Calculated properties

DFT (PBEsol) predicts that Cs2Zn2AsP (P-3m1) (2 + 2 superlattice) (remark: doubtful: the gap is so narrow that the bands may be inverted) has a hole mass (harmonic mean over directions) of 0.125 m_e. r2SCAN meta-GGA predicts that AlGaS2Te (Pmm2) ((2,2) superlattice) has a hole mass (harmonic mean over directions) of 1.926 m_e and a median energy of the optical transitions of 5.948 eV. r2SCAN meta-GGA predicts that Zn4SeTe3 (R3m) has a hole mass (harmonic mean over directions) of 0.246 m_e and a median energy of the optical transitions of 5.082 eV. r2SCAN meta-GGA predicts that Ba2SrMgSe2S2 (Pm) (1 + 1 superlattice) has a hole mass (harmonic mean over directions) of 0.548 m_e. HSE06 hybrid DFT gives Cu2AlGaTe4 (I-4) ((1,1) superlattice) a hole mass (harmonic mean over directions) of 0.281 m_e. r2SCAN meta-GGA gives ScGaNb2O8 (P2) (1 + 1 superlattice) (remark: doubtful) a hole mass (harmonic mean over directions) of 2.183 m_e. r2SCAN meta-GGA predicts that SrYO2Br (I4mm) has a hole mass (harmonic mean over directions) of 2.395 m_e. rSCAN predicts that Li3AgH4Se2S2 (P2) ((2,2) superlattice) (remark: doubtful) has a hole mass (harmonic mean over directions) of 0.916 m_e. HSE06 hybrid DFT predicts that LaScAg2Cd2P4 (P3m1) (2 + 2 superlattice) has a hole mass (harmonic mean over directions) of 0.221 m_e. DFT (PBEsol) predicts that ordered AlSe0.5S0.5 (Cmme) ((2,2) superlattice) (remark: doubtful: the gap is so narrow that the bands may be inverted) has a hole mass (harmonic mean over directions) of 0.226 m_e. r2SCAN meta-GGA gives Ba2MoWO8 (P2/c) (2 + 2 superlattice) (remark: doubtful) a hole mass (harmonic mean over directions) of 3.165 m_e. DFT (PBEsol) predicts that BaHOCl (P6_3mc) (remark: doubtful) has a hole mass (harmonic mean over directions) of 3.347 m_e. r2SCAN meta-GGA predicts that ordered Sn0.5Ge0.5O2 (I-4m2) (remark: doubtful) has a hole mass (harmonic mean over directions) of 2.814 m_e. r2SCAN meta-GGA predicts that Ca2LaScCu2Se6 (Pm) ((1,1) superlattice) (remark: doubtful) has a hole mass (harmonic mean over directions) of 0.911 m_e. r2SCAN meta-GGA predicts that BeAlGaTe4 (I-4) ((1,1) superlattice) has a hole mass (harmonic mean over directions) of 0.307 m_e. r2SCAN meta-GGA gives KInO2 (P6_3/mmc) (remark: doubtful) a hole mass (harmonic mean over directions) of 1.760 m_e. LDA+U gives alpha-PtO2 (P-3m1) a hole mass (harmonic mean over directions) of 2.408 m_e. r²SCAN+D3(BJ) predicts that ZrSeHBr (R3m) has a hole mass (harmonic mean over directions) of 0.741 m_e. DFT (PBEsol) gives KCuC2 (P4_2/mmc) (remark: doubtful) a hole mass (harmonic mean over directions) of 0.998 m_e. MS-PBEl gives SiGeS4 (P21) a hole mass (harmonic mean over directions) of 1.855 m_e. AM05 predicts that SrLiBiTe3 (P2_1/m) has a hole mass (harmonic mean over directions) of 0.662 m_e. DFT-LDA gives Hf2Au2InGa (R3m) ((1,1) superlattice) a hole mass (harmonic mean over directions) of 0.749 m_e. SG4 predicts that TiO2 (I41/amd) (remark: doubtful) has a hole mass (harmonic mean over directions) of 1.308 m_e. As measured, TiO2 (anatase, I41/amd) has a hole mass of 0.8 m_e. HSE06+D3 predicts that PNBrCl (Cm) (1 + 1 superlattice) has a hole mass (harmonic mean over directions) of 2.478 m_e. DFT-LDA gives wolframite-type ScNbO4 (P2/c) (remark: doubtful) a hole mass (harmonic mean over directions) of 2.616 m_e. DFT (PBEsol) gives CuBSeS (I2_12_12_1) ((1,1) superlattice) a hole mass (harmonic mean over directions) of 0.615 m_e, a shear modulus (Hill average) of 57.16 GPa, a Young's modulus (Hill average) of 146.7 GPa, a highest zone-centre vibration of the computed cell of 638.0 cm⁻¹, a median energy of the optical transitions of 4.829 eV and a Poisson's ratio (Hill average) of 0.283. mBJ gives MgZnPN3 (Cm) ((1,1) superlattice) a hole mass (harmonic mean over directions) of 1.108 m_e. r2SCAN meta-GGA gives KAuAl2O4 (P-3m1) ((2,2) superlattice) a hole mass (harmonic mean over directions) of 4.197 m_e. r2SCAN meta-GGA predicts that Li2TaNbFe2Sn2 (P-4m2) ((1,1) superlattice) has a hole mass (harmonic mean over directions) of 0.880 m_e. SCAN+rVV10 gives SiGeS2Se2 (C2/m) ((1,1) superlattice) a hole mass (harmonic mean over directions) of 1.435 m_e. SOGGA predicts that Na4SiGeO6 (Cm) (2 + 2 superlattice) (remark: doubtful) has a hole mass (harmonic mean over directions) of 4.543 m_e. optB88-vdW predicts that SrCu2O2 (I4_1/amd) has a hole mass (harmonic mean over directions) of 0.807 m_e.